DFT results

According to GGA-PBEsol, the (11-20) facet of trigonal CdGeN2 (#156) (4.9 Å thin film) has an EA of 5.08 eV.

According to GGA-PBEsol, the (010) surface of YSc2N3 (Immm) (9.4 Å film) has an ionisation energy of 3.39 eV.

At the r²SCAN level, a sheet of TiS2 (P63/mmc) (4 layers) shows an EA of 6.18 eV.

According to r²SCAN, the (001) facet of MnP-type PdGe (#62) (9.3 Å thin film) has a density of electronic states g(E) within roughly 0.2 eV on either side of the Fermi level of 0.469 states/eV per atom.